Calculated properties

HSE predicts that interstitial copper (Cu_i) in tungsten trioxide in P21/c (remark: a further charge may be stable; a lower state may be missing; this method missed its lab check) has a highest stable charge state of 3 e and a lowest charge state that is stable of 0.00 e.

DD-RSH-CAM gives Al on Zn's site in wurtzite ZnO in P63mc (remark: a further charge may be stable; this method missed its lab check) a highest stable charge state of 1 e and a lowest charge state that is stable of 0.00 e.